Simulation summary

When gaseous PtHMe(cod)⁺ (doublet, cation of: (1,5-cyclooctadiene)hydrido(methyl)platinum) is calculated with ωB97X-D3(BJ), the q_Hirshfeld(Pt) is 0.43 e, the Hirshfeld net atomic charge of the lone H substituent at the central Pt is -0.01 e, the Hirshfeld charge on the CH₃ ligand is 0.09 e, the net Hirshfeld charge on 1,5-cod is 0.49 e, the integrated spin density on the Pt atom (Hirshfeld partitioning) is 0.44 and the Hirshfeld spin population on the terminal H atom bonded to the central Pt is -0.01.